Simulation summary

Q: What does ωB97M-V//ωB97X-D3(BJ) give for gaseous La(NH2)(OiPr)2 (name: amidodiisopropoxolanthanum)?
A: The N(2p) character of the hole left by vertical ionisation is 87 %, the La(5d) character of the hole left by vertical ionisation is 7 % and the r.m.s. radius of the orbital that loses an electron on vertical ionisation is 1.4 Å.